Calculated properties

GeNb8 [Fmmm], (100)-oriented surface, film thickness 9.2 Å
functional: PBEsol
work function: 4.4 eV

BaPdTe [P-6m2], neutral Te vacancy (site 2 of 2), 36-atom cell, from the pure elements
functional: PBEsol
formation enthalpy: 4.0 eV

PtNi2CuAl2 [P4mm]
functional: r²SCAN
lattice parameter along the a axis: 2.907 angstrom
c-axis lattice parameter: 8.740 angstrom
density: 9.664 g/cc
avg. NN distance rNN: 2.477 angstrom
minimum atomic pair distance r_min: 2.418 angstrom

Al5P2AsSb2 [Imm2]
functional: r²SCAN
mean atomic volume: 24 Å^3/atom

Cs2PoBr6 [Fm-3m], In substituting for Po, 1 in 4
functional: r²SCAN
largest local magnetic moment (spin contribution): 0.084 Bohr magnetons

Ga4Al2BP7 [R3m], Sn substituting for Ga (site 4 of 4), 1 in 16
functional: LDA
remark: doubtful: it includes the strain energy of another functional's geometry
substitution energy: 1.5 eV

ordered Ta0.75Nb0.25S2 [Immm]
functional: PET-OMAD-S (machine-learned potential)
remark: doubtful: the cell is unstable against strain in DFT
G_VRH: 47.08 GPa
VRH-averaged elastic modulus E: 124.6 GPa
Hill-averaged Poisson ratio: 0.324
longitudinal sound velocity vl (polycrystalline): 5.344 km/s
transverse wave speed cT in a polycrystalline solid: 2.729 km/s
Debye temperature derived from elastic moduli: 338.0 K

Ag2InSr2 [C2/c], (010)-oriented surface, film thickness 6.1 Å
functional: PBEsol
surface energy γ: 0.7 J/m^2